Simulation summary

rhombohedral MgSc2ZrO6 (R3) by PBEsol → K_0 169 GPa